| compound | system | method | remark | EB(Hf 4f7/2) − EB(substrate Hf 4f7/2) [eV] | Hf 4f7/2 BE shift from the substrate line (initial-state part only) [eV] | Hf 4f7/2 core-level shift from the substrate line (final-state part only) [eV] |
|---|---|---|---|---|---|---|
| clean monoclinic HfO2(001) surface | surface Hf atom (bonded to 6 O, and to Cl of the adsorbate; 1.1 Å below the adsorbate-free surface's top heavy atom; one of 2 alike) beside intact adsorbed SiCl4, coverage 0.95 per nm² | r2SCAN ΔSCF on r2SCAN+rVV10 geometries | its lab check passed, but had no case like this; the surface is metastable, as it has a lower form; at best metastable, as a reacted form is lower; less sure for a transition metal in a compound | 0.17 | 0.07 | 0.10 |